DFT results

With r²SCAN, we obtain for CrTi4N5 (I4/mmm) a mass density of 5.55 g/cm3, an energy above the lowest-energy combination of other phases of 16 meV atom⁻¹, an E_coh of 6.33 eV/atom and a N(EF) of 0.35 per eV per atom. Calculations on the (001) surface of LiCuZrTe3 (C2/m) with r²SCAN yield a surface energy of 0.15 J/m2. Calculations on Mg2Ge3O8 (#186) with HSE yield a computed energy gap of 4.79 eV. With r²SCAN, we obtain for a (102) slab of Hf4AlP (#124) a surface energy of 2.21 J/m2. With r2SCAN+rVV10, we obtain for the (201) surface of K3SbS3 (P213) a surface energy of 0.37 J/m2. Calculations on CaTiO3 (R-3) with HSE yield a net magnetic moment μ of 0.00 μ_B/atom. Calculations on BeSiBiP (#9) with r²SCAN yield a ΔEf of -0.02 eV/atom. With HSE, we obtain for Sr3InP3 (#62) a computed energy gap of 1.45 eV.